{"formula": "Y3Ru4Ga4", "sg": "Immm", "xc": "r²SCAN", "N(EF) [per eV per atom]": 0.57}
{"formula": "MgCu₈Ga₃", "sg": "P3m1", "xc": "r²SCAN", "ρλ figure of merit along the worst transport axis [×10⁻¹⁶ Ω m²]": 19.6}
{"formula": "BaBiInBr6", "sg": "P-31c", "xc": "r2SCAN+rVV10", "EFG Vzz (Br) [×10²¹ V/m²]": 21.8, "EFG asymmetry (Br)": 0.45, "magnitude of the Br quadrupole coupling constant [MHz]": 162, "highest NQR transition frequency for Br [MHz]": 83.9}
{"formula": "Ag₅ZnAl₆", "sg": "Cmmm", "xc": "r²SCAN", "silver 4d density of states at the Fermi energy per eV per silver atom": 0.085, "zinc 3d density of states at the Fermi energy per eV per zinc atom": 0.015, "aluminum 3p density of states at the Fermi energy per eV per aluminum atom": 0.30}
{"formula": "HfZr₃Sn₂C₂", "sg": "P3m1", "xc": "r²SCAN", "calculated band gap with SOC [eV]": 0.00}
{"formula": "Zr₄AlGe", "sg": "P4/mcc", "xc": "r²SCAN", "magnitude of the Al quadrupole coupling constant [MHz]": 4.75, "highest NQR transition frequency for Al [MHz]": 1.42, "EFG Vzz (Ge) [×10²¹ V/m²]": 13.6, "EFG asymmetry (Ge)": 0.00, "magnitude of the Ge quadrupole coupling constant [MHz]": 64.5, "highest NQR transition frequency for Ge [MHz]": 10.7}
{"formula": "Ba₆Sn₂OS", "sg": "Fm3̄m", "xc": "r2SCAN+rVV10", "formation energy per atom [eV per atom]": -1.47}
{"formula": "KVSbI₆", "sg": "P312", "xc": "r2SCAN+U+rVV10", "me* [m_0]": 1.10}
{"formula": "C7H7N5O3", "sg": "P-1", "xc": "r2SCAN+rVV10", "hull distance [meV per atom]": 154, "cohesion energy [eV per atom]": 5.02, "crystal density [g cm⁻³]": 1.92}
{"formula": "Ag₂Hg₃US₆", "sg": "C2/m", "xc": "HSE", "calculated smallest valence-to-conduction band separation at the same k-point [eV]": 1.28, "calculated band gap with SOC [eV]": 0.90, "calculated minimum direct band gap with spin-orbit coupling [eV]": 1.07}
{"formula": "Bi₃SbO₇", "sg": "C222₁", "xc": "r²SCAN", "me* [m_0]": 0.57}
{"formula": "Mg₃Sc₂TaN₆", "sg": "C2/m", "xc": "r²SCAN", "scandium 3d density of states at the Fermi energy per eV per scandium atom": 0.054, "tantalum 5d density of states at the Fermi energy per eV per tantalum atom": 0.055, "nitrogen 2p density of states at the Fermi energy per eV per nitrogen atom": 0.52}
{"formula": "La₂GdSbO₇", "sg": "Imma", "xc": "r2SCAN shifted to the HSE06 gap", "direct-transition absorption onset at α = 1 × 10⁴ cm⁻¹ [eV]": 4.90, "calculated offset of the absorption onset above the band gap [eV]": 0.51, "direct-transition absorption onset at α = 10 × 10⁴ cm⁻¹ [eV]": 5.74, "coefficient of direct absorption for 589 nm light [per μm]": 0.00, "theoretical maximum power conversion efficiency of a 0.5 μm thick solar cell from direct absorption [%]": 0.0}
{"formula": "C₁₀H₈CdCl₂I₂N₂", "sg": "P2₁/c", "xc": "r2SCAN+rVV10 shifted to the HSE06 gap", "static refractive index n(0)": 1.86, "ε∞": 3.46, "index of refraction at 589 nm": 1.91, "static electronic birefringence": 0.267, "birefringence at 589 nm": 0.293, "Abbe value": 22}
{"formula": "CuV6O15", "sg": "P1", "xc": "r2SCAN+U", "hull distance [meV per atom]": 17, "crystal density [g cm⁻³]": 3.80}
{"formula": "H2S", "sg": "Pbcm", "xc": "r2SCAN+rVV10", "me* [m_0]": 0.65}
{"formula": "Li₄GdBiO₆", "sg": "C2", "xc": "r2SCAN shifted to the HSE06 gap", "static refractive index n(0)": 1.96, "ε∞": 3.83, "index of refraction at 589 nm": 2.02, "static electronic birefringence": 0.058, "birefringence at 589 nm": 0.064, "Abbe value": 20}
{"formula": "CdInPS", "sg": "R3m", "xc": "r2SCAN+rVV10", "formation energy per atom [eV per atom]": -0.56}
{"formula": "Ca₈PdN₄", "sg": "F4̄3m", "xc": "r2SCAN shifted to the HSE06 gap", "coefficient of direct absorption for 589 nm light [per μm]": 34, "theoretical maximum power conversion efficiency of a 0.5 μm thick solar cell from direct absorption [%]": 2.7}
{"formula": "ScGa₂Al", "sg": "P4/mmm", "xc": "r²SCAN", "remark": "metallic, and in good metals electrons carry most of the heat", "B/G": 1.51, "P-wave velocity VP [km/s]": 5.61, "transverse elastic wave velocity vt [km/s]": 3.33, "average elastic wave velocity vm [km/s]": 3.68, "Debye temperature θD [K]": 428, "κL,min [W/m·K]": 1.0}
{"formula": "FeIr₄CuGa₂", "sg": "P4/mmm", "xc": "r²SCAN", "bulk modulus [GPa]": 255}
{"formula": "Sr₂Cu₄InSn₃", "sg": "P4̄m2", "xc": "r²SCAN", "Bader volume averaged over Sr sites [Å^3]": 19.5, "Bader volume averaged over Cu sites [Å^3]": 18.7, "Bader volume averaged over In sites [Å^3]": 24.2, "Bader volume averaged over Sn sites [Å^3]": 27.4}
{"formula": "Ba₄Au₃", "sg": "C2/m", "xc": "r²SCAN", "average net Bader charge per Ba atom [e]": 1.09, "average net Bader charge per Au atom [e]": -1.45}
{"formula": "AgTaNbS₄", "sg": "P3m1", "xc": "r2SCAN+rVV10", "spectral extent of optical hyperbolicity [eV]": 0.41, "average imaginary part of the interband relative permittivity (800–2500 nm)": 1.4}
{"formula": "LaPdAu₄", "sg": "P6̄m2", "xc": "r²SCAN", "C_abs/V of a small sphere in water (400–700 nm) [μm²/μm³]": 23, "C_abs/V of a small sphere in water (700–1350 nm) [μm²/μm³]": 5.7}
{"formula": "CoRuGaGe", "sg": "F4̄3m", "xc": "r²SCAN", "shortest Co–Ge distance [Å]": 2.55, "shortest Ru–Ga distance [Å]": 2.55}
{"formula": "Ag₄SiP₈", "sg": "I4₁/a", "xc": "r²SCAN", "calculated smallest valence-to-conduction band separation at the same k-point [eV]": 1.46}
{"formula": "AgCu2PuCl8", "sg": "P-1", "xc": "r2SCAN+rVV10", "me* [m_0]": 6.30}
{"formula": "barium hexafluorostannate", "sg": "Fm3̄m", "xc": "r²SCAN", "bulk modulus [GPa]": 43}
{"formula": "Hf₄ZrZn", "sg": "P4/mmm", "xc": "r²SCAN", "formation energy per atom [eV per atom]": -0.06}
{"formula": "Yb₂NpO₆", "sg": "P4₂/mnm", "xc": "r²SCAN", "V/N [Å^3/atom]": 14.1}
{"formula": "Y₄MgS₂", "sg": "Cmcm", "xc": "r2SCAN+rVV10", "V/N [Å^3/atom]": 25.3}